First-principles data

aqueous cleavage of the Si-O bond of SiF3-OAl(OH)3⁻ (a cluster model of a silicate of Al) by HF with H3O⁺, 3 more waters included explicitly, 1 mol dm⁻³ etchant with its components already associated, proceeds associatively
functional: ωB97M-V/SMD//B3LYP-D4
remark: this method missed its lab check; includes the metal's uptake of water; the metal may hold too few waters; forms with a further bridge, which can be much lower, were left out
Gibbs energy of the third reaction intermediate (adduct) minus the summed Gibbs energies of the individual reactants at 25 °C: -50.6 kJ/mol
free energy of the adduct INT4 relative to the isolated reactants at 25 °C: -70.0 kJ/mol
G(TS5, Si–O cleavage) − G(separated reactants) at 25 °C: -28.4 kJ/mol
Gibbs free energy change from the separated reactants to the product complex at 25 °C: -31.9 kJ/mol

the aqueous cleavage of the Si-O bond of SiF3-OSi(OH)3 (a cluster model of SiO2) by OH⁻, 6 further explicit waters, etchant at 1 mol/L, associative path
functional: ωB97M-V/SMD//B3LYP-D4
remark: this method missed its lab check
Gibbs energy of the third reaction intermediate (adduct) minus the summed Gibbs energies of the individual reactants at 25 °C: -69.7 kJ/mol
free energy of the adduct INT4 relative to the isolated reactants at 25 °C: -34.9 kJ/mol
relative free energy ΔG of the adduct IM5 at 25 °C (separated reactants taken as zero): -49.9 kJ/mol
Gibbs free energy change from the separated reactants to the product complex at 25 °C: -80.1 kJ/mol

rupture of the Si–N linkage upon H2PO4⁻ attack on Si(NH2)2F–N(SiH3)2 (a molecular model of silicon nitride) in aqueous media, 3 additional explicit water molecules, 1 M etchant, associative mechanism
functional: PBE0-D3(BJ)/SMD//B3LYP-D4
remark: this method missed its lab check
Gibbs energy of the third reaction intermediate (adduct) minus the summed Gibbs energies of the individual reactants at 25 °C: -60.3 kJ/mol
free energy of the adduct INT4 relative to the isolated reactants at 25 °C: -22.0 kJ/mol
G(TS5, Si–N cleavage) − G(separated reactants) at 25 °C: -9.9 kJ/mol
Gibbs free energy change from the separated reactants to the product complex at 25 °C: -53.4 kJ/mol

aqueous Ti(OH)F2-OTi(OH)3 + H3PO4 reaction (Ti–O cleavage, TiO2 cluster model), 1 M etchant, 3 more waters treated explicitly, bond from the metal to the incoming group forms first
functional: ωB97M-V/C-PCM//B3LYP-D4
remark: this method missed its lab check; includes the metal's uptake of water; the metal may hold too few waters; forms with a further bridge, which can be much lower, were left out
free energy of intermediate 3 with respect to the isolated reactants at 25 °C (bond not yet cleaved, metal bearing a new group other than water): -56.7 kJ/mol
free energy of the Ti–O bond-breaking transition state TS4 relative to the isolated reactants at 25 °C: -14.2 kJ/mol
Gibbs free energy change from the separated reactants to the product complex at 25 °C: -39.5 kJ/mol

aqueous cleavage of the Si-O bond of Si(OSi(OH)3)F2-OSi(OH)3 (a cluster model of SiO2) by acid hydrolysis with H3O⁺, 3 additional explicit water molecules, 1 M etchant, associative mechanism
functional: r2SCAN-D4/SMD//B3LYP-D4
remark: this method missed its lab check; probably too high, as the hydronium must stay beside the bond
Gibbs energy of the third reaction intermediate (adduct) minus the summed Gibbs energies of the individual reactants at 25 °C: 67.2 kJ/mol
free energy of the Si–O bond-breaking transition state TS4 relative to the isolated reactants at 25 °C: 70.4 kJ/mol
Gibbs free energy change from the separated reactants to the product complex at 25 °C: 41.8 kJ/mol

Si-N bond-breaking reaction in wet etching of silicon nitride by aqueous F⁻ (cluster model Si(NH2)3-NH2), 3 additional explicit water molecules, 1 M etchant, associative mechanism
functional: PBE0-D3(BJ)/SMD//B3LYP-D4
remark: this method missed its lab check
Gibbs energy of the third reaction intermediate (adduct) minus the summed Gibbs energies of the individual reactants at 25 °C: 36.7 kJ/mol